[HSE06 hybrid DFT] Ca2IrPt3Al4 in C222, Sn substituting for Al (site 1 of 3), 1 in 12: substitution energy = 0.84 eV
[OFR2] Al₃Sb₂As in Cmcm, #63: formation energy = -0.09 eV/atom
[HSE06 hybrid DFT] Cd4ZnS5 in Imm2, (010) surface, 10.2 Å film: ionization potential = 6.56 eV
[r2SCAN+rVV10] ordered Sn₀.₃₇₅Ge₀.₆₂₅S₀.₃₇₅Te₀.₆₂₅ in Pm, #6, antimony at the tellurium position (site 2 of 5), with 20% antimony: lattice constant a = 8.583 Å, lattice constant b = 4.091 Å, lattice constant c = 11.91 Å, mean distance from the doped site to its 6 nearest neighbours = 2.924 Å, change in volume per atom = -2.993 %
[SevenNet-l3i5 (machine-learned potential)] U3H2O10 in P-1, N substituting for O (site 5 of 5), 1 in 20: substitution energy = 4.79 eV
[PET-OMAD-S+D3(BJ) (machine-learned potential)] SrSb₂O₆ in C2/m, #12: bulk modulus = 88 GPa
[r2SCAN+rVV10] ordered Ga₀.₈₇₅Al₀.₁₂₅As in Fmm2, #42, iron at the gallium position (site 1 of 3), 1 in every 21 substituted: calculated widest gap near the Fermi level = 0.545 eV, calculated gap between filled and empty levels = 0.545 eV
[r2SCAN meta-GGA] Mg₄In₄Sn in I4/mmm, #139, (001)-oriented surface, 4.4 Å thick (remark: doubtful): work function = 3.76 eV
[r2SCAN+rVV10] Sc₃Hf₃MnTeSe in P6̄, #174: density of states within about 0.4 eV of the Fermi level = 0.731 states/eV per atom, spin polarisation near the Fermi level = 3.07 %, largest spin moment on one atom = 2.505 μB
[DFT (PBEsol)] Ti₃RuPd₄ in P4/mmm, #123, platinum at the palladium position (next to 8 Pd, 1 Ru and 5 Ti), 1 in every 16 substituted: substitution energy = -0.43 eV
[DFT (PBEsol)] ordered Zr₀.₅Ti₀.₅Si₀.₇₅Ge₀.₂₅Te in Fmm2, #42: bulk modulus = 80 GPa
[HSE06 hybrid DFT] HfPdNiAl in P6̄m2, #187, (112̄0)-oriented surface, 6.2 Å thick: work function = 4.37 eV
[WC] ordered InAs₀.₇₅Sb₀.₂₅ in Pmm2, #25, neutral interstitial lithium atom, vs. pure elements, 32 atoms/cell (remark: doubtful: it includes the strain energy of another functional's geometry): formation energy = -0.71 eV
[DFT (PBEsol)] SmOF in Pnma, (001) surface, 3.4 Å film: surface energy = 0.48 J/m2
[HSE03] CaScCuSe₃ in Cmcm, #63: calculated widest gap near the Fermi level = 1.375 eV, calculated gap between filled and empty levels = 1.375 eV
[DFT (PBEsol)] Co₃Cu₂Al₂ in R3m, #160, (112̄0)-oriented surface, 5.2 Å thick: work function = 4.37 eV